vapor-phase Sn(NH₂)₃ splitting into neutral Sn(NH₂)₂ and NH₂ fragments by CCSD(T)//ωB97X-D3(BJ) (remark: not checked against measurements) -> bond strength (BDE, 0 K) 1.21 eV
gas-phase dissociation GaMe2(tBu) → GaMe2 + tBu by r2SCAN-D4//ωB97X-D3(BJ) (remark: not checked against measurements) -> bond strength (BDE, 0 K) 2.42 eV
gas-phase dissociation ScEtCl2 → ScCl2 + C2H5 by r2SCAN-D4//ωB97X-D3(BJ) (remark: not checked against measurements) -> bond strength (BDE, 0 K) 2.82 eV
SiH₂ClI → SiHClI + H (gas phase) by ωB97M-V//ωB97X-D3(BJ) (remark: not checked against measurements) -> bond strength (BDE, 0 K) 3.80 eV